First-principles data

Task: estimate the GGA-PBEsol result for Sb6C5Se5 (Cm).
Answer: ρ_calc 5.707 g/cm³, mean nearest-neighbor separation 2.162 angstrom, cell length a 17.87 angstrom, b lattice parameter 3.598 angstrom, c lattice constant 11.21 angstrom and conventional-cell β 107.0 deg

Task: estimate the r2SCAN+rVV10 result for AlBN₂ (P6̄m2) (remark: doubtful: two programs disagree under rev-vdW-DF2).
Answer: volume 12.2 Å3/atom

Task: estimate the GGA-PBEsol result for Y8O8STe3 (P4/mmm) (at 4 GPa).
Answer: cell length a 3.807 angstrom, c lattice constant 23.89 angstrom, ρ_calc 6.015 g/cm³, mean nearest-neighbor separation 2.415 angstrom, smallest first-neighbour distance of sulfur 3.211 angstrom and maximum first-shell S–neighbour separation r_max 3.936 angstrom

Task: estimate the PET-OMat-S+D3(BJ) (machine-learned potential) result for Mg3As2 (Pn-3m) (+2.4% biaxial strain in the (001) plane).
Answer: strain energy 8.529 meV per atom and mean in-plane stress σ∥ (positive = tensile) 2.354 GPa